DFT results

| formula | system | method | remark | result |
|---|---|---|---|---|
| oxygen vacancy with incorporated hydrogen near the interface between amorphous HfO2 and the amorphous InGa3Zn2O8 beneath it | d_int = 2.0 Å (in a-HfO2, from interface #1) | HSE06 | one site in one model; the passivant doesn't stay bonded at the defect | net spin moment (charge state +3) 0.00 μB; length of the H atom's shortest bond, to O (charge state +3) 0.985 Å; intrinsic atomic orbital (IAO) charge of the H atom (charge state +3) 0.35 e |
| organosilica glass (SiCOH) with equimolar CH3 and Si (model composition Si22C22O33H66) | reaction Si-CH3 + HCl → Si-Cl + CH4 of one molecule with one Si-CH3 bond, a single typical 1.84 Å bond between the attacked Si (bound to 3 O, 1 C) and the leaving C (bound to 3 H, 1 Si, angles to the bond 110°, 111°, 112°) | PBE0-D3(BJ) on r2SCAN+rVV10 geometries | barely checked against measurements; the glass is a bond-switching model; probably about 0.2 eV too low, to judge by coupled cluster on molecules | transition-state energy (relative to the free gas and the empty glass) 1.75 eV; activation barrier (from the molecule's lowest state beside the bond) 2.16 eV |
| a-SiO2 with a surface OH coverage of 4.1 per nm² | reaction O-[C4H12NSi]* + MoCp2H2 → O-MoH(C5H5)2* + [C4H12NSi]H (MoCp2H2 = bis(cyclopentadienyl)dihydridomolybdenum) at a full inhibitor layer of bis(dimethylamino)dimethylsilane (bound by SiMe2(NMe2)2 + H* → SiC4H12N* + C2H7N; 2.1 per nm²), 1.45 nm² surface unit cell | rev-vdW-DF2//r2SCAN+rVV10 | not checked against measurements; from a constrained structure, not a true saddle; one patch of a glass that a learned potential made; the slab has a lower form | transition-state energy (relative to the separated reactants) 3.17 eV; activation barrier (from the adsorbed state) 3.94 eV |
| w-AlN:La with La at 8.33% of cation sites | film orientation (0001), +2% biaxial strain, Al44La4N48 simulation cell, one quasi-random structure | r2SCAN+rVV10 | - | mean Born effective charge of Al (perpendicular to c) 2.58 e; mean Born effective charge of Al (along c) 2.74 e; mean Born effective charge of La (perpendicular to c) 3.80 e; mean Born effective charge of La (along c) 3.85 e; mean Born effective charge of N (perpendicular to c) -2.68 e; mean Born effective charge of N (along c) -2.83 e |
| 2-atom Ta cluster on bare NiSi(010), in the setting Pnma, whose b is the shortest axis | putative ground state, reactive adsorption included | r2SCAN+rVV10 | this method missed its lab check; may include a change of the surface itself; it reacts with the surface, and a lower structure may well be missing; the thin slab distorts; the surface is metastable, as it has a lower form | binding energy per atom against isolated adatoms (positive if bound) 0.13 eV; energy per atom relative to the bulk metal 0.38 eV; binding energy per atom against free atoms (positive if bound) 7.92 eV |
| Si3Ge (P-4m2) with B on 2.08% of the Si sites (7.5×10²⁰ cm⁻³) | ordered alloy, periodic array of neutral dopants, site beside 4 Si, at the undoped r2SCAN lattice, site symmetry -42m, no spin-orbit coupling | LAK on r2SCAN geometries | not checked against measurements; another form is close in energy, and other methods may prefer it | energy of the conduction valley at 0.33 of the way from Γ to Z relative to the band edge (undoped host) 0.156 eV; change on doping in the energy of the conduction valley at 0.33 of the way from Γ to Z relative to the band edge 0.033 eV |
| amorphous In-Zn-O with In:Zn = 2:1 | O atom (of a hydroxyl; neighbours Zn at 2.00 Å (which has 4 O), In at 2.18 Å (6 O), In at 2.26 Å (6 O); H at 1.011 Å; 1.01 Å from the defect) at interstitial H (charge +1; as a hydroxyl; nearest metals Zn at 2.3 Å, In at 2.6 Å, In at 2.7 Å, In at 2.8 Å and In at 2.8 Å) | r2SCAN | such values missed their lab check; a learned potential made the glass | quadrupole coupling C_Q of ¹⁷O -3.51 MHz; field-gradient asymmetry η 0.62 |
| Bi_4 on H-terminated Si(100)-(2×1), one H per dimer atom | most stable structure located, not reacted with the substrate | PBEsol | the same calculation in r2SCAN+rVV10 missed its lab check; rests on an intact structure that is metastable against reacting with the surface; a cluster changed between flat and heaped in this method; the flat form isn't level | binding energy per atom against isolated adatoms (positive if bound) 2.02 eV; energy to detach one atom as an isolated adatom 3.41 eV |